First-principles data

Within ωB97M-V/SMD//B3LYP-D4, the wet-chemical oxidation by aqueous ClO⁻ of the Si-Si bond of SiH(OH)-Si on a Si(100)-like edge of a 10-atom Si cage cluster passivated with H (microsolvated by 3 additional H2O, etchant at 1 M, multistep oxidative route, not the lowest identified) (remark: this method missed its lab check; only the oxidant's O transfer was searched, and its Cl transfer may be much faster) is found to have an activation free energy at 25 °C (largest rise from the reactants or any earlier minimum) of 58.0 kJ mol⁻¹.
Within HSE, Sn on Zn's site in MgZn3Se4 (P-43m) (an ordered alloy) is found to have an emission bandwidth at 300 K for electron capture by a center of charge +2 of 0.42 eV.
Within RPBE on r²SCAN geometries, dissolved V in Mo2C (Pbcn) (rich limits set by the pure elements or spontaneous vacancies, ignoring other compounds) (remark: the same calculation in r2SCAN missed its lab check; this route is in doubt) is found to have an activation energy for Mo-vacancy-mediated diffusion at equilibrium under Mo-rich conditions, referenced to the most stable site of 4.99 eV and a C-rich equilibrium activation enthalpy of diffusion via V_Mo, with its most stable site as the zero of energy of 4.72 eV.
Within harmonic transition-state theory on optB88-vdW//rev-vdW-DF2, the reaction ScCp2Cl* → Sc(cyclo[CCHCHCHCH])CpCl* + H* on Sc/Si-terminated ScSi(010) (axes c < a < b) (remark: the same calculation in rev-vdW-DF2 missed its lab check on barriers) is found to have a log10(k_1/s⁻¹), forward step, T = 200 °C of 7.7, a log10(k_1/s⁻¹), forward step, T = 300 °C of 8.6, a log10(k_1/s⁻¹), forward step, T = 400 °C of 9.3, a log10 of the backward rate constant in site⁻¹ s⁻¹ at 300 °C and unit coverages of 2.6 and a reactive sticking coefficient at 300 °C (log10) of 0.0.
P_C at the Si core of the 90° Shockley partial dislocation in silicon carbide (F4̄3m) (Burgers vector 1/6⟨112⟩, line along ⟨110⟩, glide plane (111), core structure: glide set, with the double-period reconstruction, one defect per 12.3 Å of line) was studied in r²SCAN, where its nearest-neighbor distance of P at the dislocation core, charge state +1 equals 2.18 Å, its Löwdin charge on P at the dislocation core in charge state +1 equals -0.15 e, its distance from the dislocation core center to the most stable site, q = +1 equals 3.1 Å and its percentage excess in Voronoi volume, in the pristine core, at its preferred site in charge state +1 equals 11.9 %.
tetragonal P42/nmc ZrO₂ with Sr and Nb substituting 3.12% and 6.25% of the cations, respectively (fully relaxed, single Zr₂₉Nb₂SrO₆₄ SQS) was studied in HSE06 on r²SCAN+rVV10 geometries (remark: the same calculation in r2SCAN+rVV10 missed its lab check), where its E − E_Pca2_1 equals 17.1 meV per formula unit.
Within r²SCAN+rVV10, the removal of one surface atom as W(g) on initially bare W(110), after adsorbing 1.2 N per nm² (0.85 nm² cell) (remark: not checked against measurements; an upper bound) is found to have an energy of removal at the most favourable site found, using surface ligands where any are needed of 9.62 eV.
The reaction N2H4(g) → N2H3* + H* (dissociative adsorption; N2H3 goes to the In adatom and H to the N rest atom) at an adatom and the nearest rest atom (bare In and bare N) on clean InN(000-1)-2×2 with In adatoms (1.30 nm² cell) was studied in transition-state theory on HSE06-D3(BJ)//r²SCAN+rVV10 (remark: r2SCAN+rVV10 missed its lab check on barriers), where its log₁₀ of the first-order rate constant for reaction from the adsorbed state, in s⁻¹, at 400 °C equals 11.1, its log₁₀ of the first-order rate constant for reaction from the adsorbed state, in s⁻¹, at 550 °C equals 11.4 and its log₁₀ of the first-order rate constant for reaction from the adsorbed state, in s⁻¹, at 700 °C equals 11.6.
Nb on Ge's site in rutile GeO2 (P42/mnm) (net spin 0 μB at charge +1 and 1 μB at charge 0) was studied in HISS (remark: such values missed their lab check), where its emission bandwidth at 0 K for electron capture by a center of charge +1 equals 0.61 eV and its emission linewidth at 0 K for hole capture by the 0 charge state equals 0.61 eV.
Within HSE, Mg at an interstitial site (Mgᵢ) in antimonselite (antimony selenide) (remark: the guest may have taken a host atom's site) is found to have a nearest-neighbor Mg-Se distance (charge state 0) of 2.49 Å.
Within r²SCAN, a Ga atom (bonded to 4 O; 3.92 Å from the defect) at an O vacancy (charge 0; the missing O was bonded to 3 Ga; nearest metals Ga at 1.4 Å, Ga at 1.5 Å, Ga at 2.8 Å, Ga at 3.2 Å and Ga at 3.3 Å) in amorphous Ga₂O₃ (a-Ga₂O₃) (remark: not checked against measurements; a learned potential made the glass; with the core hole its sign may differ) is found to have an initial-state gallium 1s core-electron binding energy minus its mean value in the film without defects of 0.28 eV and an initial-state ΔBE(Ga 1s) vs. the same atom without the defect of 0.21 eV.
Within PW6B95-D3(BJ)//ωB97X-D3(BJ), the product complex (PC) of the gas-phase silylation reaction Mo(N(CH₃)₂)4 + SiH₂Cl₂ → Mo(N(CH₃)₂)3(SiHCl₂) + HN(CH₃)₂ (singlet state) (remark: not checked against measurements) is found to have a H_rel (298 K, separated reactants as zero) of -27.5 kJ mol⁻¹.
Within HSE06 (partly with r²SCAN force constants) + T-matrix and Boltzmann transport, Pd incorporated on the Ga sublattice (Pd_Ga) in gallium nitride (uncharged, 3 unpaired electrons per defect, mean over crystal directions) (remark: the same calculation in r2SCAN missed its lab check; leaves out scattering by the defect's spin or reorientation) is found to have a lattice thermal conductivity at 300 K for a defect concentration of 1 × 10¹⁷ cm⁻³ of 238 W/m-K, a lattice thermal conductivity at 300 K for a defect concentration of 1 × 10¹⁸ cm⁻³ of 235 W/m-K, a lattice thermal conductivity κ_l (300 K, 1e19 defects/cm³) of 209 W/m-K, a phononic thermal conductivity at 300 K with 1 × 10²⁰ defects per cubic centimeter of 130 W/m-K and a lattice thermal conductivity (LTC) with 1 × 10^21 defects/cm^3 at T = 300 K of 54.8 W/m-K.
Within r²SCAN on r²SCAN+rVV10 geometries, an O atom (in C4H10GaO3; bonded to H and O; donating an H bond to O) of the adsorbed product of the step O-GaEt2* + O3 → O-GaEt(CH2CH2-OOOH)* (earlier: GaEt3 binds at O-H and loses Et as C2H6) on OH-terminated α-cristobalite SiO₂(101) bearing 4.9 single Si–OH groups per square nanometer (0.61 nm⁻² coverage) (remark: the product may have lower forms) is found to have a ground-state partial charge on O from Bader analysis of -0.61 e.
The reaction Si3H8(g) → Si3H7* + H* (dissociative adsorption) at neighbouring atoms of two dimers in one row (bare Ge and bare Ge) on clean Ge(001)-2×1 (2.56 nm² cell) was studied in r²SCAN+rVV10, where its d(Si–Ge) at the TS (bond formed) equals 2.80 Å, its d(H–Ge) at the TS (bond formed) equals 1.94 Å, its TS bond length of the Si–H bond that is cleaved equals 1.67 Å and its ν_i(TS), lower bound equals 155 cm⁻¹.
a bilayer of MoSiGeN4 (N-Ge-N-Mo-N-Si-N from the bottom) on WSi2N4 midway between AbBcBbA BcCaCcB and AbBcBbA CaAbAaC stacking (atomic planes listed from the bottom, A/B/C for anions, layers strained to share one in-plane unit cell) was studied in HSE06-D3(BJ) on r²SCAN+rVV10 geometries (remark: not checked against measurements), where its change in electrostatic potential from the bottom vacuum to the top vacuum equals 596.4 mV.